Calculated properties

| Compound | Space group | Case | Method | Remark | Result |
|---|---|---|---|---|---|
| amorphous Ga2O3 | - | O atom (bonded to 3 Ga at 1.89 to 1.94 Å), defect-free, quenched sample 1 | r2SCAN with semicore states | such values missed their lab check; a learned potential made the glass | ¹⁷O quadrupolar coupling constant C_Q 5.57 MHz |
| amorphous Ta2O5 with 4.7 OH per nm² | - | reaction O-H* + MoO2Br2 → O-MoO2Br* + HBr, 1.27 nm² cell, gas at 10 Pa | transition-state theory on rev-vdW-DF2//r2SCAN+rVV10 | this method missed its lab check on sticking probabilities; a lower path may exist; one patch of a glass that a learned potential made; the slab has a lower form; with estimated vibrations | log10 of the reaction probability at 250 °C 0.0 |
| indium gallium oxide (amorphous, 3 In per 1 Ga) | - | O atom (bonded to 2 In and 1 Ga; 3.70 Å from the defect) at interstitial H (charge +1; as a hydroxyl; nearest metals In at 2.6 Å, In at 2.7 Å, In at 2.8 Å, Ga at 2.9 Å and In at 3.5 Å) | r2SCAN meta-GGA | such values missed their lab check; a learned potential made the glass | ¹⁷O quadrupolar coupling constant C_Q 6.18 MHz; asymmetry parameter of the nuclear quadrupole interaction 0.35 |
| o-HfO2 | No. 29 | aluminum atom occupying a hafnium lattice site, each chemical potential set to the energy per atom of the pure element | HSE06 hybrid DFT | a hybrid suits this metal reservoir poorly; not checked against measurements | defect formation energy E^f for a mid-gap Fermi level 3.36 eV; equilibrium charge state for a mid-gap Fermi level -1 e; charge-state +1 formation energy (EF at the VB maximum) 3.83 eV; charge-state -1 formation energy (EF at the VB maximum) 6.40 eV |